NaAuTe (space group Pnma) was studied in r²SCAN, of the electrons alone, at long wavelengths, where its n equals 2.533 and its birefringence equals 0.701.
K$_{2}$Hg$_{3}$Sn$_{2}$F$_{12}$ (space group C2/m) was studied in r²SCAN, of the electrons alone, at long wavelengths, where its n equals 1.723 and its birefringence equals 0.402.